At the HSE level, a substitutional nickel impurity at the hafnium site in m-hafnium dioxide (charge +1, spin 1/2, about C1 symmetry, nucleus: O with 3 Hf at 2.03 to 2.16 Å, 3.01 Å from the atom with the most spin) (remark: a lower, rearranged state exists; the ground state is unsure) shows an isotropic ¹⁷O hyperfine coupling a of -2.90 MHz, an axial ¹⁷O hyperfine coupling b (A∥ = a + 2b) of -3.36 MHz, a quadrupole coupling eQVzz/h of ¹⁷O of -1.04 MHz, a field-gradient asymmetry η of 0.81, a net spin on the atom (in its Voronoi cell) of 0.017 electrons and a net p spin on the atom (in its PAW sphere) of 0.016 electrons. At the HSE06 on r2SCAN geometries level, an In atom (with a share of the trapped electrons; neighbours O at 2.09, 2.13 and 2.17 Å; nearest metal Ga at 2.73 Å; 1.41 Å from the defect) at an O vacancy (charge 0; the missing O was bonded to 2 In and 1 Ga; nearest metals In at 1.4 Å, Ga at 1.7 Å, In at 2.2 Å, Ga at 3.7 Å and Ga at 3.7 Å) in amorphous-phase InGaZnO4 (remark: such values missed their lab check, which had only other elements; a learned potential made the glass) shows a quadrupole coupling C_Q of ¹¹⁵In of -211 MHz and a field-gradient asymmetry η of 0.62. At the RPBE-D3//r2SCAN+rVV10 level, HfCp(NMe2)3 adsorbed on bare AlN(10-10) (coverage 0.59 per nm², intact) (remark: not checked against measurements; partly dissociated, with a bond stretched by over 18%; at best metastable, as a reacted form is lower in r2SCAN+rVV10) shows an adsorption energy (negative if bound) of -3.92 eV. According to r²SCAN, an O atom (bonded to 1 In and 3 Zn at 1.84 to 2.21 Å) in a-InGaZnO (In:Ga:Zn = 5:1:3) (defect-free, quenched sample 1) (remark: such values missed their lab check; a learned potential made the glass) has a quadrupole coupling C_Q of ¹⁷O of -2.42 MHz and a field-gradient asymmetry η of 0.75. According to PBE0-D3(BJ), the gas-phase reaction La(hmds)3 → La(hmds)2 + hmds (hmds: bis(trimethylsilyl)amido) has a La-N distance to the leaving ligand in the reactant of 2.337 Å, a total Wiberg-Mayer bond order to the leaving ligand of 0.77, a relaxed force constant of the bond that breaks of 138 N/m, a Bader charge on the leaving ligand in the reactant of -0.70 e and an electronic dissociation energy to unrelaxed fragments of 518 kJ/mol. At the optB88-vdW//r2SCAN+rVV10 level, MoO2Cl2 adsorbed on a full inhibitor layer of butyltrihydroxysilane (bound by Si(nBu)(OH)3 + H* → SiC4H11O2* + H2O; 2.8 per nm²), less one molecule per cell, on non-crystalline SiO2 with 4.1 surface OH groups per square nanometer (1.45 nm² cell) (remark: not checked against measurements; one patch of a glass that a learned potential made; the slab has a lower form) shows a molecular adsorption energy (negative if bound) of -1.04 eV. According to r2SCAN on rescaled PBEsol geometries, a freestanding (110) thin film (t = 0.8 nm) of cobalt aluminide (space group Pm-3m) (4 atomic layers, with 8.9 H atoms/nm² adsorbed in an ordered layer on the top face) (remark: not checked against measurements) has an adsorption energy per H atom (against ½ H2, negative if bound, without zero-point energy) of -0.77 eV. According to PBE0-D3(BJ)//ωB97X-D3(BJ), the gas-phase dissociative ionization e⁻ + AlMe3(OMe2) → AlMe3 + Me2O⁺ + 2 e⁻ (remark: not checked against measurements) has a thermochemical threshold energy at 0 K of 10.37 eV. At the r²SCAN level, the V_Ru–H complex in ruthenium oxide (space group P42/mnm) (remark: not checked against measurements; run without spin, though r2SCAN would give the crystal moments; it has a very soft mode at the vacancy, so its vibrations are rough) shows a log10 of the vacancies per host atom needed to trap half of the H (100 °C) of -19.0, a log10 of the vacancies per host atom needed to trap half of the H (400 °C) of -11.0 and a log10 of the vacancies per host atom needed to trap half of the H (800 °C) of -7.2. According to ωB97M-V/C-PCM//B3LYP-D4, the aqueous cleavage of the B-N bond of B(OH)2-NHB(NH2)2 (a cluster model of boron nitride) by HF with H3O⁺ (3 further explicit waters, etchant at 1 mol/L, its parts already together, an alternative to the lowest path found, associative path) (remark: this method missed its lab check) has a Gibbs energy barrier at 25 °C (largest rise from the reactants or any minimum reached first) of 66.5 kJ/mol. According to RPBE, a single Ru adatom on one layer of pseudomorphic Cu on Co(0001) (remark: not checked against measurements; the added element's arrangement is assumed) has a hopping diffusion barrier in the easiest direction of 0.020 eV. At the r2SCAN+rVV10//rev-vdW-DF2 level, the reaction Ru(PhEt)(chd)* → Ru(PhEt)* + chd* on Ru(0001) precovered with 1.3 PhEt per nm² (1.59 nm² cell, PhEt: ethylbenzene, chd: 1,3-cyclohexadiene) (remark: the same calculation in rev-vdW-DF2 missed its lab check on clean surfaces' barriers; the path may rise further; any barrier to entering the layer is left out; only an estimate, as no saddle converged) shows an energy of the transition state relative to the gas-phase reactant of -0.71 eV. At the r2SCAN on HSE06 geometries level, Pt on Si's site next to interstitial F in diamond cubic Si (space group Fd-3m) (charge 0, spin 1/2, about Cs symmetry) (remark: sensitive to the k-mesh) shows a net spin on all the F atoms of 0.00 electrons, a net spin on all the Pt atoms of 0.19 electrons and a net spin on all the Si atoms of 0.81 electrons. At the r2SCAN+rVV10 level, the reaction PH3(g) → PH2* + H* (dissociative adsorption; PH2 goes to the Si atom and H to the C atom) at an atom of a step's edge and the lower terrace's nearest (bare C and bare Si) on otherwise H-terminated 4H-SiC(0001) with bilayer steps (2.62 nm² cell) shows a zero-point correction to the activation barrier (from the adsorbed state) of -0.04 eV, a zero-point correction to the transition-state energy (relative to the separated reactants) of 0.09 eV, a zero-point correction to the adsorption energy before reaction of 0.13 eV and a zero-point correction to the reaction energy (from the separated reactants to the product) of 0.17 eV. According to GGA-PBEsol, Si-doped monoclinic ZrO2 (P21/c) with 6.25% of cation sites substituted (clamped to the polar phase's (001) plane at -2% biaxial strain, in its own lowest orientation, one quasi-random Zr30Si2O64 cell) (remark: not checked against measurements; the monoclinic phase is strongly distorted) has an energy relative to the polar Pca21 film of -28.3 meV per formula unit. According to ωB97M-V/SMD//B3LYP-D4 with no outer waters, the exchange reaction HF + [TeOF4(OH)]⁻ ⇌ H2O + [TeOF5]⁻ in aq. solution (remark: not checked against measurements, and ωB97M-V/SMD's mean absolute error on binding constants is 8.1 log units) has a log10 of the equilibrium constant at 25 °C of 1.1 and a standard Gibbs energy of reaction at 25 °C of -6.4 kJ/mol. According to rev-vdW-DF2, PhEt adsorbed on Mo(321) (PhEt: ethylbenzene) (remark: this method missed its lab check on binding energies) has a harmonic free energy of adsorption at 10 Pa (200 °C) of -1.30 eV, a harmonic free energy of adsorption at 10 Pa (300 °C) of -1.01 eV and a harmonic free energy of adsorption at 10 Pa (400 °C) of -0.72 eV. At the PBEsol on rescaled r2SCAN geometries level, a free-standing 0.67 nm thick (110) film of W (space group Im-3m) (3 atomic layers, with 7 F atoms/nm² adsorbed in an ordered layer on the top face) (remark: this method missed its lab check on elements' work functions) shows a work function (mean of the top and bottom faces) of 5.11 eV. At the LAK on r2SCAN geometries level, an O atom (bonded to 4 In; 3.23 Å from the defect) at an O vacancy (charge +2; the missing O was bonded to 4 In; nearest metals In at 2.3 Å, In at 2.5 Å, In at 2.5 Å, In at 2.6 Å and In at 3.1 Å) in amorphous-phase In2O3 (remark: such values missed their lab check; a learned potential made the glass) shows a quadrupole coupling C_Q of ¹⁷O of 2.18 MHz. At the PBEsol ΔSCF on r2SCAN+rVV10 geometries level, a Ti atom (bonded to 4 I, and to N of the surface) of intact adsorbed TiI4 on β-Si3N4(0001) with 6.0 NH2 and 6.0 NH per nm² (coverage 0.67 per nm²) (remark: its lab check passed, but had no case like this; its calibration, in a metal, may not carry over; a bond of the surface opens; less sure, as electrons probably drifted into a level that the hole pulls down; less sure for a transition metal in a compound) shows a core-level Ti 2p3/2 binding energy (from the vacuum level of the adsorbate-free surface, calibrated to one measured line) of 459.81 eV. At the harmonic transition-state theory on rev-vdW-DF2 level, the reaction Cu(C2H5)* → Cu* + C2H5* on Cu(111) (remark: this method missed its lab check on barriers) shows a log10 of the forward rate constant in s⁻¹ (200 °C) of 6.5, a log10 of the forward rate constant in s⁻¹ (300 °C) of 7.5, a log10 of the forward rate constant in s⁻¹ (400 °C) of 8.1 and a log10 of the backward rate constant in s⁻¹ (300 °C, per site at unit coverages) of 10.8. At the r²SCAN level, an O atom (bonded to 1 In and 3 Zn; 3.00 Å from the defect) at an O vacancy (charge 0; the missing O was bonded to 4 Zn; nearest metals Zn at 1.5 Å, Zn at 1.8 Å, Zn at 1.9 Å, Zn at 2.8 Å and Zn at 3.3 Å) in a-InGaZnO (In:Ga:Zn = 1:1:4) (remark: such values missed their lab check; a learned potential made the glass) shows a quadrupole coupling C_Q of ¹⁷O of 2.55 MHz and a field-gradient asymmetry η of 0.54. According to HSE06+D3(BJ), an O vacancy near the interface between amorphous HfO2 and monolayer MoS2, HfO2 on top (3.1 Å into the amorphous HfO2 from interface 1, at a site bonded to 3 Hf) (remark: one site in one model; shallow levels aren't counted; a lower structure may be missing) has a stable charge across the gap of monolayer MoS2 of 2 e. According to rev-vdW-DF2, adsorbed SiC on Al/Ni-terminated NiAl(110) has a net Bader charge on the adsorbate of -1.38 e, a work function change on adsorption (one adsorbate per 0.94 nm²) of 0.00 eV and a highest harmonic wavenumber of the adsorbate of 787 cm-1.